First-principles data

Crystal	Symmetry	Functional	Mixing energy relative to SiS2 and SiSe2 in the P-3m1 structure [meV/atom]
SiSeS	P2/m	RPA@r2SCAN	19.54